formula	case	functional	remark	result
dimerized Si(100) (2×1) with a monolayer of F, one on each dimer atom	Si atom (in H8NSi3; bonded to 2 H and N, and to F of the surface) of reacted trisilylamine (split into FH8NSi3 (with F from the slab, with no bond to the surface) and H (on Si)), θ = 0.85 nm⁻²	HSE06 ΔSCF on r²SCAN+rVV10 geometries	its lab check passed, but had no case like this; other products may be lower	Si 2p3/2 core ionization energy (relative to the vacuum level of the surface with no adsorbate, calibrated using one experimental peak) 107.76 eV; Si 2p3/2 core-level shift with respect to the substrate line 2.04 eV
clean anatase TiO2(101)	Si atom (in ClH2Si; bonded to 2 H and Cl, and to O of the surface) of reacted SiH2Cl2 (split into ClH2Si (on O and Ti) and Cl (on Ti)), θ = 0.86 nm⁻²	PBEsol ΔSCF on r²SCAN+rVV10 geometries	its lab check passed, but had no case like this; other products may be lower	Si 2p3/2 core ionization energy (relative to the vacuum level of the surface with no adsorbate, calibrated using one experimental peak) 107.08 eV